DFT results

formula, symmetry, functional, theoretical smallest direct gap [eV]
RbNaLi2Te2, P4mm, DFT-HSE06, 2.662
Cu2InGaSe4, I-42m, HSEsol, 0.866